Relaxed structures from a DFT study of one V atom on free-standing monolayer 1H-MoSe2 with a vacancy of one Mo and all its six Se neighbours

They can include metastable forms and reference structures, such as a clean host or a free molecule. Learned potentials proposed many of the starting structures, and made any amorphous part.

A slab (Mo26Se48V, net moment 3 μB), relaxed in r2SCAN+rVV10:
75
Lattice="14.8664 8.5831 0 -14.8664 8.5831 0 0 0 17" pbc="T T F"
Se 2.98 1.765 6.69
Se -1.616 4.596 6.747
Se -4.951 4.734 6.68
Se 1.567 4.676 6.704
Se 4.886 4.728 6.734
Se 8.247 4.798 6.731
Se -6.665 7.649 6.71
Se -3.316 7.616 6.728
Se -0.033 7.623 6.73
Se 3.256 7.638 6.726
Se 6.612 7.644 6.728
Se -10.094 7.681 6.701
Se 10.077 7.683 6.748
Se -8.372 10.514 6.726
Se -4.988 10.524 6.726
Se 4.908 10.528 6.71
Se 8.289 10.501 6.68
Se -1.654 10.568 6.734
Se 1.574 10.574 6.726
Se 6.558 13.378 6.697
Se -3.267 13.469 6.705
Se 3.166 13.481 6.701
Se -0.039 13.7 6.69
Se -2.919 1.684 6.818
Mo 1.336 2.748 8.324
Mo -6.635 5.717 8.35
Mo -11.875 8.437 8.332
Mo 9.962 11.413 8.291
Mo 6.596 11.467 8.35
Mo 4.868 14.354 8.34
Mo -1.714 14.632 8.325
Mo 1.621 14.645 8.332
Mo -1.226 2.639 8.402
Mo 4.781 2.8 8.364
Mo -3.315 5.652 8.355
Mo -0.037 5.675 8.38
Mo 3.243 5.696 8.366
Mo 6.574 5.721 8.375
Mo 9.931 5.775 8.38
Mo 11.967 8.323 8.402
Mo -8.36 8.6 8.352
Mo -4.993 8.591 8.367
Mo -1.669 8.61 8.375
Mo 1.602 8.625 8.376
Mo 4.929 8.609 8.367
Mo 8.312 8.626 8.355
Mo -6.67 11.464 8.376
Mo -3.313 11.507 8.366
Mo 3.237 11.52 8.352
Mo -0.036 11.624 8.364
V -0.083 0.046 8.85
Se 2.897 1.71 10.012
Se -1.646 4.556 9.998
Se 1.573 4.635 9.994
Se -4.956 4.699 9.98
Se 4.879 4.723 10.008
Se 8.248 4.798 10.027
Se -6.677 7.638 10.001
Se -3.327 7.599 10.007
Se -0.032 7.622 10.027
Se 3.262 7.635 10.015
Se -10.112 7.678 9.974
Se 6.621 7.662 10.007
Se 10.097 7.728 9.998
Se -8.382 10.495 10.008
Se -4.983 10.521 10.015
Se 4.912 10.544 10.001
Se 8.317 10.523 9.98
Se -1.652 10.577 10.008
Se 1.585 10.592 10.008
Se 6.546 13.385 9.991
Se -3.229 13.484 9.995
Se 3.16 13.499 9.974
Se -0.034 13.799 10.013
Se -1.815 1.047 10.32

A slab (Mo26Se48V, net moment 1 μB), relaxed in r2SCAN+rVV10:
75
Lattice="14.8664 8.5831 0 -14.8664 8.5831 0 0 0 17" pbc="T T F"
Se -1.621 4.743 6.721
Se 9.95 7.615 6.721
Se 1.57 4.673 6.803
Se 4.923 4.734 6.799
Se 8.226 4.753 6.816
Se -3.313 7.605 6.845
Se 3.295 7.612 6.832
Se -0.004 7.667 6.817
Se 6.624 7.65 6.845
Se -8.301 10.457 6.815
Se -4.944 10.507 6.832
Se -1.638 10.537 6.8
Se 1.658 10.544 6.816
Se -3.262 13.47 6.804
Se -4.898 4.653 6.911
Se -8.238 4.756 6.896
Se -10.038 7.592 6.876
Se -6.638 7.605 6.873
Se 4.961 10.529 6.873
Se 8.388 10.499 6.911
Se 3.273 13.478 6.875
Se -1.32 0.763 7.022
Se 2.968 1.715 7.195
Se -0.001 13.74 7.193
Mo -1.274 3.003 8.399
Mo 11.63 8.183 8.4
Mo -9.967 11.408 8.393
Mo 0.003 11.512 8.396
Mo -6.57 5.69 8.537
Mo -3.269 5.675 8.501
Mo 3.273 5.665 8.464
Mo 6.579 5.709 8.477
Mo 9.878 5.72 8.471
Mo -0.015 5.751 8.47
Mo -8.318 8.585 8.51
Mo -4.959 8.587 8.494
Mo -1.655 8.615 8.478
Mo 1.646 8.609 8.477
Mo 4.951 8.584 8.494
Mo 8.319 8.576 8.501
Mo -6.632 11.436 8.477
Mo 6.654 11.428 8.538
Mo -3.27 11.498 8.465
Mo 3.272 11.493 8.511
Mo -4.827 2.787 8.602
Mo 1.127 2.967 8.591
Mo -9.883 5.705 8.577
Mo -2.006 14.704 8.592
Mo -11.708 8.126 8.66
Mo 1.976 14.659 8.658
V 14.45 8.818 9.258
Se -2.747 1.585 9.988
Se 4.898 4.685 10.094
Se 8.224 4.756 10.13
Se -3.291 7.624 10.136
Se 3.287 7.598 10.123
Se 6.619 7.621 10.136
Se -0.007 7.666 10.13
Se -8.351 10.505 10.111
Se -4.937 10.521 10.124
Se -1.609 10.582 10.096
Se 1.594 10.562 10.112
Se 1.699 1.071 10.231
Se -8.198 4.733 10.209
Se -4.878 4.708 10.19
Se -1.583 4.718 10.177
Se 1.583 4.736 10.189
Se -6.619 7.643 10.157
Se 9.989 7.595 10.178
Se 4.938 10.493 10.158
Se 8.35 10.453 10.191
Se -3.312 13.426 10.191
Se -0.078 15.152 10.234
Se -9.961 7.609 10.279
Se 3.296 13.404 10.279

A slab (Mo26Se48V, net moment 3 μB), relaxed in r2SCAN+rVV10:
75
Lattice="14.8664 8.5831 0 -14.8664 8.5831 0 0 0 17" pbc="T T F"
Se -8.29 4.816 6.739
Se -4.937 4.76 6.716
Se 4.934 4.76 6.716
Se 8.287 4.817 6.739
Se -10.096 7.698 6.747
Se -6.648 7.671 6.747
Se 6.645 7.671 6.747
Se 10.093 7.699 6.747
Se -8.303 10.533 6.711
Se -4.936 10.535 6.74
Se 4.933 10.535 6.74
Se 8.3 10.533 6.711
Se -3.215 13.489 6.723
Se 3.212 13.488 6.723
Se -0.002 13.698 6.683
Se -2.968 1.722 6.814
Se 2.964 1.721 6.815
Se -1.587 4.618 6.758
Se 1.584 4.617 6.758
Se -3.282 7.623 6.762
Se -0.002 7.607 6.77
Se 3.279 7.623 6.762
Se -1.61 10.57 6.757
Se 1.607 10.57 6.758
Mo -4.894 2.854 8.324
Mo 4.891 2.854 8.324
Mo -1.648 14.671 8.326
Mo 1.645 14.671 8.326
Mo -1.261 2.64 8.388
Mo 1.256 2.64 8.387
Mo -6.616 5.742 8.386
Mo -3.289 5.657 8.386
Mo -0.002 5.656 8.421
Mo 3.286 5.656 8.386
Mo 6.613 5.741 8.386
Mo -9.969 5.796 8.384
Mo 9.967 5.796 8.384
Mo -11.971 8.357 8.401
Mo 11.968 8.359 8.401
Mo -4.96 8.611 8.393
Mo -1.631 8.616 8.409
Mo 1.628 8.616 8.409
Mo 4.957 8.611 8.393
Mo -8.348 8.652 8.376
Mo 8.345 8.653 8.376
Mo -6.614 11.483 8.389
Mo -3.27 11.521 8.383
Mo 3.267 11.521 8.383
Mo 6.611 11.483 8.389
Mo -0.002 11.629 8.39
V -0.004 0.14 8.953
Se -1.624 4.544 10.017
Se 1.621 4.544 10.017
Se -4.938 4.722 10.012
Se 4.934 4.721 10.012
Se -8.3 4.822 10.033
Se 8.297 4.822 10.032
Se -3.297 7.609 10.034
Se 3.294 7.609 10.034
Se -10.127 7.741 10.007
Se -6.661 7.675 10.024
Se 6.658 7.675 10.024
Se 10.124 7.741 10.006
Se -8.338 10.538 10.011
Se -4.936 10.543 10.036
Se 4.933 10.543 10.036
Se 8.335 10.538 10.011
Se -1.618 10.592 10.037
Se 1.615 10.592 10.037
Se -3.179 13.514 9.989
Se 3.176 13.514 9.989
Se -0.002 13.849 10.03
Se -0.002 7.607 10.063
Se -12.959 9.68 10.317
Se 12.954 9.682 10.317

A slab (Mo26Se48V, net moment 3 μB), relaxed in r2SCAN+rVV10:
75
Lattice="14.8664 8.5831 0 -14.8664 8.5831 0 0 0 17" pbc="T T F"
Se -8.345 4.829 6.749
Se -5.013 4.814 6.719
Se -10.102 7.693 6.72
Se -8.354 10.57 6.737
Se 8.256 10.56 6.738
Se -3.318 13.443 6.736
Se 3.151 13.506 6.747
Se -1.681 4.459 6.802
Se 1.562 4.738 6.765
Se 4.905 4.805 6.756
Se 8.262 4.853 6.778
Se -3.338 7.61 6.788
Se -0.061 7.603 6.792
Se -6.708 7.697 6.759
Se 3.255 7.672 6.778
Se 6.639 7.711 6.78
Se 10.192 7.817 6.813
Se 13.844 9.162 6.838
Se -5 10.536 6.767
Se -1.672 10.566 6.796
Se 1.556 10.575 6.781
Se 4.88 10.567 6.757
Se -0.061 13.682 6.759
Se 2.969 1.805 6.859
Mo -0.927 2.607 8.427
Mo 4.844 2.881 8.355
Mo -5.071 3 8.413
Mo -3.38 5.639 8.413
Mo -0.072 5.656 8.443
Mo 3.265 5.737 8.419
Mo -10.016 5.805 8.391
Mo -6.681 5.772 8.402
Mo 6.589 5.783 8.419
Mo 9.952 5.823 8.423
Mo 12.192 8.061 8.428
Mo -11.899 8.378 8.391
Mo -5.022 8.61 8.414
Mo -1.69 8.608 8.432
Mo 1.588 8.629 8.428
Mo -8.4 8.666 8.391
Mo 4.932 8.657 8.415
Mo 8.334 8.703 8.414
Mo -6.666 11.497 8.417
Mo -3.345 11.494 8.427
Mo 3.216 11.536 8.409
Mo 6.557 11.504 8.406
Mo -0.044 11.609 8.429
Mo -1.811 14.482 8.442
Mo 1.597 14.646 8.393
Mo 1.328 2.886 8.494
V -14.464 8.452 8.763
Se -1.692 4.479 10.039
Se -8.355 4.839 10.048
Se 4.904 4.764 10.038
Se -10.13 7.724 10.034
Se -6.728 7.698 10.045
Se 6.638 7.714 10.05
Se 10.162 7.807 10.03
Se -8.396 10.555 10.038
Se 3.15 13.52 10.031
Se 1.588 4.738 10.127
Se -5.025 4.818 10.099
Se 8.259 4.85 10.059
Se -3.353 7.604 10.053
Se -0.059 7.614 10.076
Se 3.271 7.67 10.066
Se -5.012 10.527 10.071
Se -1.673 10.569 10.066
Se 1.575 10.584 10.068
Se 4.884 10.576 10.062
Se 8.249 10.563 10.083
Se -3.327 13.438 10.122
Se -0.032 13.739 10.104
Se 13.422 9.386 10.217
Se 1.993 1.158 10.281

A slab (Mo26Se48V, net moment 3 μB), relaxed in r2SCAN+rVV10:
75
Lattice="14.8664 8.5831 0 -14.8664 8.5831 0 0 0 17" pbc="T T F"
Se 1.147 0.776 6.839
Se 1.69 4.577 6.846
Se 4.991 4.742 6.822
Se -1.515 4.868 6.752
Se 10.034 7.577 6.779
Se 0.097 7.695 6.844
Se -8.237 10.495 6.809
Se -4.889 10.53 6.846
Se 5.084 10.517 6.844
Se -1.558 10.602 6.836
Se -6.577 13.341 6.837
Se -3.23 13.442 6.828
Se 3.369 13.439 6.819
Se -2.603 1.557 6.913
Se -4.792 4.697 6.877
Se -8.2 4.825 6.865
Se 3.365 7.623 6.868
Se 6.709 7.645 6.856
Se -6.611 7.652 6.872
Se -3.234 7.69 6.857
Se -10.211 7.823 6.898
Se 8.5 10.499 6.876
Se 1.704 10.627 6.871
Se 0.002 13.761 6.854
V -0.711 0.5 8.5
Mo -4.622 2.757 8.5
Mo 0.989 2.785 8.5
Mo -1.297 3.156 8.5
Mo -6.513 5.714 8.5
Mo 3.375 5.651 8.5
Mo 6.651 5.713 8.5
Mo -9.911 5.836 8.5
Mo -3.195 5.762 8.5
Mo 0.102 5.764 8.5
Mo -12.263 8.039 8.5
Mo 11.706 8.167 8.5
Mo -4.918 8.629 8.5
Mo 5.045 8.597 8.5
Mo 8.404 8.578 8.5
Mo -8.326 8.669 8.5
Mo -1.554 8.672 8.5
Mo 1.721 8.66 8.5
Mo -6.577 11.447 8.5
Mo -9.775 11.478 8.5
Mo -3.225 11.497 8.5
Mo 3.432 11.492 8.5
Mo 6.75 11.466 8.5
Mo 0.017 11.635 8.5
Mo -4.929 14.286 8.5
Mo 1.815 14.486 8.5
Mo -1.812 14.603 8.5
Se -2.603 1.557 10.087
Se -4.792 4.697 10.122
Se -8.2 4.825 10.135
Se 3.365 7.623 10.132
Se 6.709 7.645 10.144
Se -6.611 7.652 10.128
Se -3.234 7.69 10.143
Se -10.211 7.823 10.102
Se 8.5 10.499 10.124
Se 1.704 10.627 10.129
Se 0.002 13.761 10.146
Se 1.147 0.777 10.161
Se 1.69 4.577 10.154
Se 4.991 4.742 10.178
Se -1.515 4.868 10.248
Se 10.034 7.577 10.221
Se 0.097 7.695 10.156
Se -8.237 10.495 10.19
Se -4.889 10.53 10.154
Se 5.084 10.517 10.156
Se -1.558 10.602 10.164
Se -6.577 13.341 10.163
Se -3.23 13.442 10.172
Se 3.369 13.439 10.181

A slab (Mo26Se48V, net moment 3 μB), relaxed in r2SCAN+rVV10:
75
Lattice="14.8664 8.5831 0 -14.8664 8.5831 0 0 0 17" pbc="T T F"
Se 9.932 7.59 6.74
Se -8.153 4.733 6.817
Se 1.562 4.692 6.812
Se 8.26 4.769 6.845
Se -1.607 4.926 6.75
Se -9.95 7.601 6.757
Se 6.631 7.623 6.836
Se -3.291 7.726 6.828
Se 0.019 7.76 6.816
Se 5.031 10.48 6.831
Se -4.914 10.58 6.833
Se -1.6 10.629 6.825
Se 1.681 10.583 6.825
Se 3.388 13.365 6.752
Se -3.193 13.538 6.822
Se -2.82 1.708 6.89
Se -4.846 4.723 6.857
Se 4.912 4.706 6.87
Se 3.306 7.6 6.856
Se -6.6 7.662 6.861
Se -8.331 10.497 6.869
Se 8.437 10.472 6.853
Se 0.037 13.638 6.856
Se -14.033 8.107 8.401
V -1.169 0.685 8.515
Mo -4.732 2.794 8.495
Mo 1.008 3.065 8.531
Mo -1.423 3.253 8.526
Mo -9.835 5.679 8.463
Mo -6.535 5.706 8.485
Mo 3.271 5.664 8.513
Mo 6.597 5.721 8.495
Mo -3.268 5.816 8.494
Mo 9.94 5.751 8.486
Mo -0.008 5.868 8.487
Mo -11.572 8.062 8.483
Mo 11.485 8.326 8.495
Mo -8.315 8.585 8.504
Mo 4.982 8.574 8.488
Mo 8.319 8.558 8.489
Mo -4.931 8.668 8.488
Mo -1.631 8.706 8.48
Mo 1.671 8.664 8.482
Mo -6.607 11.449 8.49
Mo 6.721 11.418 8.48
Mo 3.37 11.483 8.472
Mo -3.24 11.58 8.479
Mo 0.047 11.594 8.47
Mo 1.953 14.399 8.456
Mo -1.726 14.679 8.47
Mo 4.948 2.864 8.569
Se 2.966 1.748 9.559
Se -2.846 1.703 10.122
Se -8.169 4.736 10.135
Se -4.854 4.726 10.123
Se -6.59 7.65 10.125
Se 3.3 7.629 10.133
Se 6.632 7.631 10.146
Se -3.286 7.737 10.146
Se 0.017 7.772 10.149
Se 5.023 10.493 10.128
Se 8.425 10.475 10.122
Se -4.902 10.584 10.138
Se -1.593 10.636 10.128
Se 1.678 10.597 10.123
Se -6.596 13.353 10.136
Se -3.179 13.537 10.13
Se 0.044 13.663 10.069
Se 1.528 4.756 10.206
Se 4.934 4.758 10.176
Se -9.951 7.557 10.207
Se 9.927 7.584 10.24
Se -8.278 10.49 10.167
Se 3.377 13.374 10.174
Se -1.613 4.96 10.26

A slab (Mo26Se48V, net moment 1 μB), relaxed in r2SCAN+rVV10:
75
Lattice="14.8664 8.5831 0 -14.8664 8.5831 0 0 0 17" pbc="T T F"
Se 1.579 4.746 6.82
Se 4.858 4.681 6.85
Se -1.564 4.793 6.782
Se 9.912 7.544 6.771
Se -10.01 7.615 6.846
Se 0.002 7.722 6.837
Se -6.669 13.299 6.845
Se -3.272 13.442 6.848
Se 3.237 13.45 6.842
Se -2.661 1.557 6.902
Se 2.878 1.702 6.88
Se -4.839 4.635 6.878
Se -6.608 7.584 6.853
Se -3.288 7.643 6.856
Se 3.277 7.648 6.853
Se 6.589 7.593 6.858
Se -8.398 10.446 6.862
Se 8.424 10.443 6.879
Se -4.987 10.501 6.853
Se 4.981 10.511 6.855
Se -1.633 10.604 6.857
Se 1.622 10.615 6.86
Se 6.638 13.322 6.853
Se -0.03 13.755 6.88
Mo 4.747 2.771 8.5
Mo 1.259 2.955 8.5
Mo -1.221 3.056 8.5
Mo -6.553 5.655 8.5
Mo -3.243 5.701 8.5
Mo 3.262 5.705 8.5
Mo 6.54 5.653 8.5
Mo 0.007 5.806 8.5
Mo 11.54 8.227 8.5
Mo -11.738 8.354 8.5
Mo -8.302 8.536 8.5
Mo 8.295 8.524 8.5
Mo -4.965 8.581 8.5
Mo 4.945 8.588 8.5
Mo -1.64 8.663 8.5
Mo 1.635 8.668 8.5
V 13.89 8.926 8.5
Mo 10.187 11.279 8.5
Mo -6.693 11.406 8.5
Mo 6.686 11.417 8.5
Mo -3.316 11.495 8.5
Mo 3.307 11.507 8.5
Mo -0.017 11.646 8.5
Mo -4.995 14.269 8.5
Mo 4.937 14.3 8.5
Mo -1.8 14.612 8.5
Mo 1.744 14.586 8.5
Se -2.662 1.557 10.098
Se 2.878 1.702 10.12
Se -4.839 4.635 10.122
Se 4.858 4.681 10.15
Se -6.608 7.584 10.147
Se -3.288 7.643 10.144
Se 3.277 7.648 10.147
Se 6.589 7.593 10.142
Se -8.398 10.446 10.138
Se 8.424 10.443 10.121
Se -4.987 10.501 10.147
Se 4.981 10.511 10.145
Se -1.633 10.604 10.143
Se 1.622 10.615 10.14
Se 6.638 13.322 10.148
Se -0.029 13.755 10.12
Se 1.579 4.746 10.18
Se -1.564 4.792 10.218
Se 9.912 7.544 10.229
Se -10.01 7.615 10.155
Se 0.002 7.722 10.163
Se -6.669 13.299 10.156
Se -3.272 13.442 10.153
Se 3.237 13.449 10.158

A slab (Mo26Se48V, net moment 3 μB), relaxed in r2SCAN+rVV10:
75
Lattice="14.8664 8.5831 0 -14.8664 8.5831 0 0 0 17" pbc="T T F"
Se 2.984 1.724 6.849
Se 11.862 10.305 6.847
Se -0.012 13.703 6.848
Se -1.617 4.62 6.86
Se 1.592 4.619 6.859
Se -4.926 4.699 6.86
Se 4.902 4.699 6.859
Se 8.266 4.773 6.853
Se -6.643 7.619 6.854
Se -3.301 7.606 6.854
Se -0.012 7.602 6.853
Se 3.276 7.605 6.854
Se 6.618 7.619 6.854
Se -10.071 7.655 6.858
Se 10.047 7.654 6.859
Se -8.346 10.48 6.859
Se -4.96 10.506 6.854
Se 4.936 10.506 6.854
Se 8.322 10.48 6.861
Se -1.63 10.551 6.86
Se 1.606 10.552 6.86
Se 6.577 13.356 6.853
Se -3.214 13.459 6.859
Se 3.192 13.458 6.859
Mo -1.396 2.712 8.5
Mo 1.372 2.712 8.5
Mo 4.811 2.778 8.5
Mo -6.611 5.694 8.5
Mo -3.284 5.666 8.5
Mo -0.012 5.652 8.5
Mo 3.259 5.663 8.5
Mo 6.586 5.694 8.5
Mo 9.955 5.749 8.5
Mo -11.831 8.417 8.5
Mo 11.81 8.415 8.5
Mo -8.333 8.575 8.5
Mo -4.967 8.577 8.5
Mo -1.65 8.595 8.5
Mo 1.625 8.596 8.5
Mo 4.943 8.577 8.5
Mo 8.308 8.574 8.5
V 14.855 8.578 8.5
Mo -6.643 11.441 8.5
Mo 6.618 11.441 8.5
Mo 10.034 11.36 8.5
Mo -3.287 11.493 8.5
Mo 3.264 11.491 8.5
Mo -0.012 11.593 8.5
Mo 4.888 14.332 8.5
Mo -1.674 14.605 8.5
Mo 1.65 14.602 8.5
Se -1.617 4.62 10.141
Se 1.592 4.619 10.141
Se -4.926 4.699 10.14
Se 4.902 4.699 10.14
Se 8.265 4.773 10.147
Se -6.643 7.619 10.145
Se -3.301 7.606 10.146
Se -0.012 7.602 10.147
Se 3.276 7.605 10.145
Se 6.618 7.619 10.146
Se -10.071 7.655 10.141
Se 10.047 7.654 10.141
Se -8.346 10.48 10.14
Se -4.96 10.507 10.146
Se 4.936 10.506 10.146
Se 8.322 10.48 10.139
Se -1.63 10.551 10.14
Se 1.606 10.552 10.14
Se 6.577 13.356 10.147
Se -3.214 13.459 10.141
Se 3.192 13.458 10.141
Se 2.984 1.724 10.151
Se 11.862 10.305 10.153
Se -0.012 13.704 10.152

A slab (Mo26Se48V, net moment 3 μB), relaxed in r2SCAN+rVV10:
75
Lattice="14.8664 8.5831 0 -14.8664 8.5831 0 0 0 17" pbc="T T F"
Se -1.6 4.959 6.74
Se 1.542 4.756 6.793
Se 4.946 4.758 6.823
Se -9.939 7.556 6.791
Se 9.941 7.584 6.759
Se -8.266 10.489 6.832
Se 3.39 13.372 6.824
Se -2.832 1.702 6.878
Se -8.156 4.735 6.864
Se -4.841 4.726 6.877
Se -6.577 7.649 6.873
Se 3.313 7.629 6.866
Se 6.645 7.631 6.853
Se -3.273 7.736 6.854
Se 0.03 7.771 6.85
Se 5.036 10.493 6.871
Se 8.438 10.475 6.877
Se -4.889 10.583 6.861
Se -1.58 10.635 6.871
Se 1.691 10.596 6.876
Se -6.583 13.352 6.863
Se -3.166 13.536 6.869
Se 0.057 13.662 6.93
Se 2.978 1.748 7.441
Mo 4.961 2.864 8.43
V -1.155 0.683 8.486
Mo -4.719 2.793 8.505
Mo 1.022 3.066 8.47
Mo -1.409 3.252 8.475
Mo -9.822 5.678 8.535
Mo -6.522 5.706 8.514
Mo 3.284 5.665 8.487
Mo 6.61 5.72 8.504
Mo -3.254 5.816 8.505
Mo 9.953 5.75 8.513
Mo 0.005 5.868 8.512
Mo -11.56 8.062 8.516
Mo 11.498 8.325 8.505
Mo -8.302 8.583 8.495
Mo 4.995 8.573 8.511
Mo 8.332 8.557 8.51
Mo -4.918 8.667 8.511
Mo -1.619 8.705 8.519
Mo 1.684 8.663 8.517
Mo -6.595 11.449 8.509
Mo 6.734 11.418 8.519
Mo 3.382 11.482 8.527
Mo -3.228 11.579 8.52
Mo 0.06 11.592 8.529
Mo 1.965 14.397 8.542
Mo -1.712 14.678 8.529
Se -14.02 8.103 8.596
Se -2.806 1.707 10.11
Se -4.833 4.723 10.142
Se 4.925 4.706 10.129
Se 3.319 7.601 10.143
Se -6.588 7.661 10.138
Se -8.319 10.496 10.13
Se 8.45 10.472 10.146
Se 0.05 13.636 10.143
Se -8.14 4.732 10.181
Se 1.576 4.694 10.188
Se -1.594 4.926 10.25
Se -9.937 7.6 10.241
Se 6.644 7.622 10.163
Se -3.278 7.725 10.171
Se 0.032 7.76 10.183
Se 5.044 10.48 10.168
Se -4.902 10.579 10.165
Se -1.587 10.628 10.175
Se 1.694 10.583 10.175
Se -6.594 13.351 10.154
Se 3.4 13.364 10.247
Se -3.18 13.536 10.176
Se 9.945 7.589 10.26

A slab (Mo26Se48V, net moment 3 μB), relaxed in r2SCAN+rVV10:
75
Lattice="14.8664 8.5831 0 -14.8664 8.5831 0 0 0 17" pbc="T T F"
Se -3.376 13.412 6.746
Se 3.374 13.412 6.747
Se -1.55 4.724 6.835
Se 1.548 4.724 6.834
Se -8.198 4.762 6.801
Se -4.889 4.763 6.782
Se 4.888 4.763 6.781
Se 8.197 4.762 6.801
Se -10.027 7.609 6.781
Se -6.637 7.647 6.808
Se 6.635 7.647 6.808
Se 10.025 7.609 6.78
Se -3.271 7.669 6.829
Se -0.001 7.722 6.838
Se 3.27 7.669 6.829
Se -8.312 10.487 6.771
Se -4.967 10.515 6.806
Se 4.966 10.515 6.807
Se 8.31 10.487 6.772
Se -1.599 10.678 6.846
Se 1.598 10.678 6.846
Se -0.001 14.096 6.993
Se -2.963 1.749 7.181
Se 2.961 1.75 7.183
Mo -4.9 2.839 8.363
Mo 4.899 2.84 8.361
Mo -8.336 8.602 8.449
Mo 8.334 8.602 8.448
Mo -9.842 5.703 8.479
Mo -6.559 5.722 8.454
Mo -3.254 5.72 8.465
Mo 3.253 5.72 8.465
Mo 6.557 5.722 8.454
Mo 9.84 5.703 8.478
Mo -0.001 5.826 8.537
Mo -4.972 8.606 8.458
Mo 4.97 8.606 8.459
Mo -1.636 8.706 8.48
Mo 1.635 8.706 8.481
Mo -6.659 11.438 8.456
Mo 6.657 11.438 8.457
Mo -3.33 11.51 8.47
Mo 3.329 11.51 8.471
Mo -0.001 11.753 8.487
Mo -2.059 14.475 8.514
Mo 2.057 14.475 8.516
Mo -11.702 8.064 8.567
Mo 11.7 8.065 8.567
Mo -1.218 3.063 8.66
Mo 1.215 3.064 8.659
V -0.004 16.179 8.918
Se -13.31 9.413 9.917
Se 13.304 9.414 9.921
Se -4.884 4.702 10.072
Se 4.883 4.703 10.072
Se -8.173 4.752 10.121
Se 8.172 4.752 10.12
Se 6.637 7.65 10.097
Se -6.639 7.65 10.097
Se -3.297 7.673 10.106
Se 3.295 7.673 10.106
Se -8.378 10.5 10.078
Se -4.985 10.507 10.114
Se 4.984 10.507 10.114
Se 8.376 10.5 10.079
Se -1.616 10.672 10.108
Se 1.614 10.672 10.109
Se -0.001 13.99 10.146
Se -9.967 7.608 10.2
Se 9.965 7.608 10.2
Se -0.001 7.787 10.156
Se -3.418 13.381 10.231
Se 3.416 13.38 10.232
Se -1.606 4.836 10.254
Se 1.604 4.836 10.254

A slab (Mo26Se48V, net moment 3 μB), relaxed in r2SCAN+rVV10:
75
Lattice="14.8664 8.5831 0 -14.8664 8.5831 0 0 0 17" pbc="T T F"
Se 1.522 4.865 6.75
Se -1.078 0.752 6.838
Se -4.999 4.736 6.829
Se -10.046 7.583 6.78
Se -0.097 7.683 6.848
Se 4.875 10.536 6.849
Se 8.221 10.497 6.802
Se 6.561 13.349 6.841
Se -3.364 13.453 6.806
Se 3.203 13.451 6.834
Se 2.618 1.556 6.909
Se -1.692 4.559 6.854
Se 4.805 4.706 6.877
Se 8.211 4.828 6.867
Se -6.715 7.65 6.854
Se -3.373 7.616 6.866
Se 3.238 7.686 6.853
Se 6.614 7.659 6.873
Se 10.223 7.836 6.897
Se -8.495 10.504 6.878
Se -5.069 10.525 6.854
Se -1.715 10.604 6.864
Se 1.537 10.594 6.852
Se -0.02 13.741 6.862
V 0.754 0.527 8.5
Mo -0.96 2.76 8.5
Mo 4.631 2.771 8.5
Mo 1.321 3.157 8.5
Mo -3.375 5.649 8.5
Mo -6.662 5.719 8.5
Mo -0.1 5.748 8.5
Mo 6.522 5.722 8.5
Mo 3.202 5.761 8.5
Mo 9.924 5.842 8.5
Mo 12.252 8.064 8.5
Mo -11.714 8.191 8.5
Mo -8.412 8.578 8.5
Mo -5.051 8.594 8.5
Mo -1.73 8.646 8.5
Mo 4.914 8.63 8.5
Mo 1.563 8.655 8.5
Mo 8.326 8.682 8.5
Mo -6.748 11.469 8.5
Mo -3.397 11.506 8.5
Mo 3.209 11.508 8.5
Mo 6.568 11.451 8.5
Mo 9.753 11.459 8.5
Mo -0.067 11.627 8.5
Mo 4.903 14.297 8.5
Mo -1.84 14.482 8.5
Mo 1.763 14.597 8.5
Se 2.619 1.556 10.091
Se -1.692 4.56 10.146
Se 4.805 4.706 10.123
Se 8.211 4.828 10.133
Se -6.715 7.65 10.146
Se -3.373 7.616 10.134
Se 3.238 7.686 10.147
Se 6.614 7.659 10.127
Se 10.223 7.836 10.103
Se -8.495 10.504 10.122
Se -5.069 10.525 10.146
Se -1.715 10.603 10.135
Se 1.537 10.594 10.148
Se -0.02 13.741 10.138
Se -1.078 0.751 10.162
Se -4.999 4.736 10.171
Se -10.046 7.583 10.22
Se -0.097 7.683 10.152
Se 4.875 10.536 10.151
Se 8.22 10.497 10.198
Se 6.56 13.349 10.158
Se -3.364 13.453 10.194
Se 3.203 13.451 10.165
Se 1.522 4.865 10.25
